Computed values

Calculations on monoclinic BiScO₄H₂ (Cm) with HSE06 yield a calculated energy gap of 3.09 eV.
With r2SCAN, we obtain for BaSrTa2O7 (Immm) a compression modulus of 132 GPa.
With HSE06, we obtain for rhombohedral BeB₂O₄ (R3̄) a calculated energy gap of 9.61 eV.
Calculations on orthorhombic MnCuO₂ (Cmcm) with r2SCAN+U yield a formation enthalpy of -1.50 eV/atom.
With r2SCAN+rVV10, we obtain for trigonal Pt₄Pd₂Te₁₁ (P3̄m1) a theoretical density of 9.02 g/cm3, an energy above the convex hull of competing phases of 91 meV/atom, a cohesive energy Ec of 3.90 eV/atom and an electronic DOS g(EF) of 0.42 per eV per atom.
With a learned potential, on a structure that the potential relaxed and DFT didn't, we obtain for Rb2PdPt (P21/m) a MLIP-relaxed volume (no DFT relaxation) of 32.65 Å^3/atom, a formation energy from a machine-learning potential on its own relaxed structure without DFT relaxation of 0.203 eV/atom and a MLIP energy above competing phases (MLIP-relaxed structure, no DFT relaxation) of 238 meV/atom.
Calculations on tetragonal Al₅Mn₂Ta (I4/mmm) with r2SCAN yield a site magnetic moment (max.) of 2.76 μB, a μ_0M_s of 0.51 T, a magnitude of the spin polarisation of the Fermi-level density of states of 18 % and a ferromagnetic stabilization energy relative to the lowest competing magnetic order of 21.4 meV per magnetic atom.
With r2SCAN, we obtain for orthorhombic Ru₃PtZn₂O₁₂ (Cmmm) a site magnetic moment (max.) of 0.98 μB, a μ_0M_s of 0.00 T, a magnitude of the spin polarisation of the Fermi-level density of states of 0.00 % and a ferromagnetic stabilization energy relative to the lowest competing magnetic order of -13 meV per magnetic atom.
Calculations on Y4GaSe3 (Pm-3m) with r2SCAN yield a cell volume per atom of 24.4 Å^3/atom.
With r2SCAN, we obtain for VNiPt (Imm2) (no spin) a cell volume per atom of 12.8 Å^3/atom.
With r2SCAN, we obtain for orthorhombic AlCoNb (Pnma) a site magnetic moment (max.) of 1.69 μB, a μ_0M_s of 0.54 T, a magnitude of the spin polarisation of the Fermi-level density of states of 40 % and a ferromagnetic stabilization energy relative to the lowest competing magnetic order of 21 meV per magnetic atom.
Calculations on rhombohedral Co₈TlLi₇C₃₂O₃₂ (R3m) with r2SCAN yield a total magnetic moment per atom of 0.00 μ_B/atom.